Crystal	System	Functional	Remark	Relative stability of the C interstitial (energy above the lowest-energy C state there) [eV]
C diffusion along the coincidence interface of Mo(110) with N-terminated wurtzite AlN(000-1)	matched at 6:5 surface cells, rotated by 19.5°, AlN strained by 1.4% and -0.6%	PBEsol	the same calculation in r2SCAN missed its lab check; an idealized interface; some host atoms leave their sites in the lowest form	0.02